First-principles data

## sphalerite zinc(II) selenide, Cl-on-Se substitution neighboring an In-on-Zn substitution, charge state 0, Cs symmetry
PBEsol at r²SCAN's lattice results
remark: the structure may be metastable in r2SCAN
Cl–Zn separation averaged over 2 neighbours of the defect's chlorine atom (64-site supercell, single-k-point sampling): 2.364 angstrom

## amorphous In-Ga-Zn-O (In:Ga:Zn = 10:1:1), In atom (bonded to 5 O; 3.65 Å from the defect) at an O vacancy with one H 3.3 Å away (charge -1; as H on metal; the missing O was bonded to 2 Ga and 1 Zn; the metals nearest to the vacant site are Ga at 1.6 Å, In at 2.0 Å, Ga at 2.2 Å, Zn at 3.3 Å and In at 3.7 Å)
DFT (r2SCAN) results
remark: not checked against measurements; a learned potential made the glass; it may ionize in a larger cell; metals trap two of the electrons, and in HSE06 such forms are almost never as stable as charge +1; includes a lasting rearrangement of the glass; without the cell's charged background, about 0.2 eV higher per unit of positive charge; with the core hole its sign may differ
initial-state In 1s core-level binding energy shift relative to the In average in the defect-free film: 0.40 eV
In 1s binding energy shift without final-state effects, relative to the same atom in the absence of the defect: 0.04 eV

## the reactant complex of the gas-phase reaction HfCl4 + Si(OH)3(Si(OH)3) → Hf(Si(OH)3)Cl3 + SiCl(OH)3, singlet; second reactant: a molecular model of an oxygen vacancy, which is an Si-Si bond; surface modeled: silica
ωB97X-D3(BJ) results
entropy with respect to the infinitely separated reactants (298 K, 1 bar): -192.6 J/(mol K)
r(Hf-O) for the shorter additional inter-reactant bond: 2.29 angstrom
Mayer bond order of the shorter additional Hf-O bond between the two reactants: 0.36
r(Hf-O) for the longer additional inter-reactant bond: 2.30 angstrom
Mayer BO (Hf-O, longer additional reactant–reactant bond): 0.36
Hirshfeld charge of the first reactant fragment: -0.31 e

## the reactant complex of the gas-phase ligand exchange Al(CH3)2Cl + Si(CH3)3(N(CH3)2) → Al(N(CH3)2)(CH3)2 + SiCl(CH3)3, singlet
ωB97X-D3(BJ) results
interatomic distance R(Al-Cl) for the bond cleaved during the reaction: 2.17 angstrom
Al–Cl Mayer BO (bond cleaved in the reaction): 0.97
interatomic distance R(Si-N) for the bond cleaved during the reaction: 1.83 angstrom
Si–N Mayer BO (bond cleaved in the reaction): 0.82
d(Al–N) for the bond formed by the reaction: 2.04 angstrom
MBO of the Al–N bond that forms in the reaction: 0.49

## w-aluminum nitride, Ge-on-Al substitution neighboring a Zr-on-Al substitution, charge +1, spin 1/2, about Cs symmetry, nucleus: Al with 4 N at 1.87 to 1.92 Å, 2.94 Å from the atom with the most spin, mean of 2 alike
hybrid DFT (HSE06) results
remark: this charge is never the stable one; the isotropic part lacks core polarization
²⁷Al Fermi contact coupling A_iso: 7.37 MHz
²⁷Al anisotropic hyperfine constant b (A∥ = a + 2b): -0.49 MHz

## zinc-blende ZnS (F-43m), interstitial Ru
hybrid DFT (HSE06) results
remark: a lower state may be missing; this method missed its lab check
highest stable charge state: 2 e

## near-interfacial V_O in an amorphous La2O3/SiO2 bilayer, both layers amorphous, 1.2 Å into the amorphous SiO2 from interface 1, total charge 0, reaction: Si-Si + H2O → Si-OH + H-Si
RPBE + transition-state theory with a kT/h prefactor results
remark: one path at one site in one model; a route with other bond changes is lower; not checked against measurements
log10 of the ZPE-corrected reverse rate constant in s⁻¹ at 125 °C: -19.8
log10 of the ZPE-corrected reverse rate constant in s⁻¹ at 400 °C: -6.2

## WCl5 on the (0001) surface of θ-TaN with a full NH layer in the positions of the next N, intact molecule, surface coverage 1.12 nm^-2
r²SCAN+rVV10 results
remark: the program warned about an electronic state; an idealized termination
surface deformation energy: 0.08 eV
E_def(adsorbate): 0.23 eV
ΔE_int of the deformed adsorbate and slab: -1.79 eV
nonlocal dispersion component of E_ads: -0.51 eV
ZPE change on adsorption: 0.00 eV
highest harmonic wavenumber of the adsorbate: 428 1/cm

## amorphous In-Zn oxide (In:Zn = 2:1), In atom (bonded to 5 O; 3.76 Å from the defect) at interstitial H (charge -1; as H on metal; nearest metals In at 1.8 Å, In at 1.8 Å, In at 3.2 Å, In at 3.5 Å and In at 3.6 Å)
HSE06 on r²SCAN geometries results
remark: such values missed their lab check, which had only other elements; a learned potential made the glass; usually not the lowest form at this charge; includes a lasting rearrangement of the glass
¹¹⁵In C_Q: -123 MHz

## HfZrO4 (Pc), Al on Hf's site next to interstitial H, polar orthorhombic phase, Hf and Zr in alternate (001) planes, charge +1, spin 1/2, about C1 symmetry, nucleus: O with 2 Hf at 2.06 to 2.13 Å and 1 Zr at 2.19 Å, 2.59 Å from the atom with the most spin
DD-PBE0 on HSE06 geometries results
remark: a lower, rearranged state exists
a_iso(¹⁷O): -11.8 MHz
¹⁷O dipolar hyperfine coupling T (A∥ = a_iso + 2T): -15.4 MHz
CQ(¹⁷O): 0.80 MHz
∫(ρ↑ − ρ↓) dV over the atom's Voronoi cell: 0.089 electrons

## the reaction Mo(NH2)(PF3)5* → Mo(PF3)5* + NH2* on Mo/N-terminated β-Mo2N(001)
RPBE//rev-vdW-DF2 results
remark: this method puts whole depositions too far uphill
ΔEr (each adsorbed species calculated separately): -0.39 eV

## luzonite-type Ga0.75Al0.25As, Hf-on-Ga substitution, ordered structure, atoms exchanged with the bulk elements
r²SCAN with HSE06 band edges results
remark: not checked against measurements
defect formation energy at mid-gap: 0.60 eV
defect charge state q (EF at midgap): 1 e